DFT results

Calculations on the reaction O-H* + Hf(NMe2)4 → O-Hf(NMe2)3* + HNMe2 (Hf(NMe2)4 = tetrakis(dimethylamido)hafnium) at a full inhibitor layer of (dimethylamino)dimethyl(3,3,3-trifluoropropyl)silane (bound by SiMe2(C2H4CF3)(NMe2) + H* → SiC5H10F3* + C2H7N; 1.7 per nm²), less one molecule per cell, on amorphous HfO2 with 6.7 OH per nm² (1.19 nm² cell, gas at 10 Pa) with transition-state theory on rev-vdW-DF2//r2SCAN+rVV10 (remark: not checked against measurements; from a constrained structure, not a true saddle; one patch of a glass that a learned potential made; the true top may be higher; with estimated vibrations) yield a decadic logarithm of the rate coefficient in s⁻¹ for reaction out of the adsorbed state at 250 °C of 9.4 and a log10 of the reactive sticking probability at 250 °C of -4.8.